Calculated properties

r²SCAN gives the Hf3 N1 Zn1 (130) surface [Cmcm, No. 63] (remark: on (130), next to Hf) a r2SCAN E$_{act}$ for H$_{2}$_ads dissociation of 0.08 eV and a r2SCAN saddle-point energy for H$_{2}$ dissociation of -0.31 eV.
r²SCAN predicts that the Eu1 Pr5 (010) surface [Cmmm, No. 65] (remark: on the Pr side of (010), next to Pr) has a r2SCAN E$_{act}$ for H$_{2}$_ads dissociation of 0.04 eV, a dissociative chemisorption energy of H$_{2}$ with fragments on neighbouring sites at the r²SCAN level of -1.38 eV and a r2SCAN saddle-point energy for H$_{2}$ dissociation of -0.26 eV.
r²SCAN gives the Hg1 S2 Zn1 (11$\bar{2}$0) surface [R3m, No. 160] (remark: on (11−20), next to Hg and S) a r2SCAN E$_{act}$ for H$_{2}$_ads dissociation of 1.01 eV, a H$_{2}$ dissociation barrier starting from the gas-phase molecule at the r2SCAN level of 0.955 eV, a dissociative chemisorption energy of H$_{2}$ with fragments on neighbouring sites at the r²SCAN level of 0.14 eV and a r2SCAN saddle-point energy for H$_{2}$ dissociation of 0.95 eV.
r²SCAN gives the wurtzite-derived Zn$_{2}$PN$_{3}$ (100) surface (remark: on (100), nearest to N and Zn) a r2SCAN E$_{act}$ for H$_{2}$_ads dissociation of 0.27 eV, a H$_{2}$ dissociation barrier starting from the gas-phase molecule at the r2SCAN level of 0.123 eV and a r2SCAN saddle-point energy for H$_{2}$ dissociation of 0.12 eV.
r²SCAN gives the α-ZrSi (210) surface (remark: on (210), next to Zr) a r2SCAN E$_{act}$ for H$_{2}$_ads dissociation of 0.64 eV, a H$_{2}$ dissociation barrier starting from the gas-phase molecule at the r2SCAN level of 0.304 eV and a r2SCAN saddle-point energy for H$_{2}$ dissociation of 0.30 eV.
r²SCAN predicts that the rock salt TiC (100) surface (remark: on (100), next to C and Ti) has a r2SCAN E$_{act}$ for H$_{2}$_ads dissociation of 0.78 eV, a H$_{2}$ dissociation barrier starting from the gas-phase molecule at the r2SCAN level of 0.68 eV, a dissociative chemisorption energy of H$_{2}$ with fragments on neighbouring sites at the r²SCAN level of 0.65 eV and a r2SCAN saddle-point energy for H$_{2}$ dissociation of 0.68 eV.
r²SCAN predicts that the Cu1 Sn1 Zr1 (101) surface [Pnma, No. 62] (remark: on (101), next to Zr) has a r2SCAN E$_{act}$ for H$_{2}$_ads dissociation of 0.01 eV and a r2SCAN saddle-point energy for H$_{2}$ dissociation of -0.54 eV.
r²SCAN predicts that the C1 N3 Zr4 (01$\bar{1}$8) surface [R$\bar{3}$m, No. 166] (remark: on (01−18), next to C and Zr) has a r2SCAN E$_{act}$ for H$_{2}$_ads dissociation of 0.47 eV, a H$_{2}$ dissociation barrier starting from the gas-phase molecule at the r2SCAN level of 0.343 eV, a dissociative chemisorption energy of H$_{2}$ with fragments on neighbouring sites at the r²SCAN level of -0.03 eV and a r2SCAN saddle-point energy for H$_{2}$ dissociation of 0.34 eV.
r²SCAN gives the Cu9 Si2 Sr1 (210) surface [I4$_{1}$/amd, No. 141] (remark: on (210), next to Cu) a r2SCAN E$_{act}$ for H$_{2}$_ads dissociation of 0.18 eV, a H$_{2}$ dissociation barrier starting from the gas-phase molecule at the r2SCAN level of 0.079 eV and a r2SCAN saddle-point energy for H$_{2}$ dissociation of 0.08 eV.
r²SCAN gives the (11-21) surface of CaCdGe [P-62m] (remark: on the CaGe side of (11−21), next to Ca and Ge) a r2SCAN E$_{act}$ for H$_{2}$_ads dissociation of 0.23 eV, a H$_{2}$ dissociation barrier starting from the gas-phase molecule at the r2SCAN level of 0.115 eV and a r2SCAN saddle-point energy for H$_{2}$ dissociation of 0.12 eV.
r²SCAN predicts that the S3 Th2 (101) surface [Pnma, No. 62] (remark: on (101), next to Th) has a r2SCAN E$_{act}$ for H$_{2}$_ads dissociation of 0.05 eV, a dissociative chemisorption energy of H$_{2}$ with fragments on neighbouring sites at the r²SCAN level of -0.53 eV and a r2SCAN saddle-point energy for H$_{2}$ dissociation of -0.15 eV.
r²SCAN gives the Cu1 Ga5 O8 (100) surface [F$\bar{4}$3m, No. 216] (remark: on (100), next to Cu and O) a r2SCAN E$_{act}$ for H$_{2}$_ads dissociation of 0.86 eV, a H$_{2}$ dissociation barrier starting from the gas-phase molecule at the r2SCAN level of 0.658 eV and a r2SCAN saddle-point energy for H$_{2}$ dissociation of 0.66 eV.
r²SCAN predicts that the (001) surface of Ti5Nb3 [Pmm2] (remark: on the second side of (001), next to Ti) has a r2SCAN E$_{act}$ for H$_{2}$_ads dissociation of 0.04 eV, a dissociative chemisorption energy of H$_{2}$ with fragments on neighbouring sites at the r²SCAN level of -1.44 eV and a r2SCAN saddle-point energy for H$_{2}$ dissociation of -0.22 eV.
r²SCAN gives the Nb2 O5 (20$\bar{1}$) surface [C2/m, No. 12] (remark: on (20−1), next to Nb and O) a r2SCAN E$_{act}$ for H$_{2}$_ads dissociation of 1.09 eV, a H$_{2}$ dissociation barrier starting from the gas-phase molecule at the r2SCAN level of 1.025 eV, a dissociative chemisorption energy of H$_{2}$ with fragments on neighbouring sites at the r²SCAN level of 0.27 eV and a r2SCAN saddle-point energy for H$_{2}$ dissociation of 1.03 eV.
r²SCAN predicts that the (100) surface of BiRhSe [P213] (remark: on (100), next to Bi and Rh) has a r2SCAN E$_{act}$ for H$_{2}$_ads dissociation of 1.23 eV, a H$_{2}$ dissociation barrier starting from the gas-phase molecule at the r2SCAN level of 0.769 eV, a dissociative chemisorption energy of H$_{2}$ with fragments on neighbouring sites at the r²SCAN level of -0.09 eV and a r2SCAN saddle-point energy for H$_{2}$ dissociation of 0.77 eV.
r²SCAN predicts that the (11-20) surface of Cd4TeS3 [R3m] (remark: on (11−20), nearest to Cd and S) has a r2SCAN E$_{act}$ for H$_{2}$_ads dissociation of 1.08 eV, a H$_{2}$ dissociation barrier starting from the gas-phase molecule at the r2SCAN level of 1.018 eV, a dissociative chemisorption energy of H$_{2}$ with fragments on neighbouring sites at the r²SCAN level of 0.77 eV and a r2SCAN saddle-point energy for H$_{2}$ dissociation of 1.02 eV.